Computed values

| Formula | Symmetry | Theory | Optical reflectivity R at 450 nm [%] | Optical reflectivity R at 550 nm [%] | Optical reflectivity R at 633 nm [%] | Optical reflectivity R at 650 nm [%] |
|---|---|---|---|---|---|---|
| Al4Ga3Nb2 | C2/m, no. 12 | r2SCAN | 56 | 55 | 53 | 53 |
| Al3CuSc2 | R-3m, no. 166 | r2SCAN | 47 | 52 | 54 | 56 |
| BiAgCa2 | P4/mmm, no. 123 | r2SCAN+rVV10 | 45 | 43 | 46 | 48 |
| GaCu3Ba | Imma, no. 74 | r2SCAN | 51 | 56 | 58 | 59 |
| NiCuS2 | I-42d, no. 122 | r2SCAN | 27 | 63 | 73 | 74 |
| SnAlV4 | P4/mmm, no. 123 | r2SCAN | 55 | 54 | 53 | 53 |
| InZn3Sr2 | Fmmm, no. 69 | r2SCAN | 33 | 62 | 76 | 77 |
| Ti2NiS4 | Fd-3m, no. 227 | r2SCAN | 38 | 32 | 50 | 54 |